Calculated properties

ThP2O7 (Pa-3), (100) surface by r²SCAN => ionization energy 7.83 eV